Crystal, System, Method, Remark, a_iso(²⁷Al) [MHz], Axial hyperfine coupling constant b of ²⁷Al with A∥ = a + 2b [MHz]
AlN (aluminum nitride), "arsenic-on-aluminum substitution, charge -1, spin 1/2, about Cs symmetry, nucleus: Al with 4 N at 1.88 to 1.90 Å, 5.07 Å from the atom with the most spin, mean of 2 alike", PBEsol on HSE06 geometries, this charge is never the stable one; the isotropic part lacks core polarization, 12.3, 0.81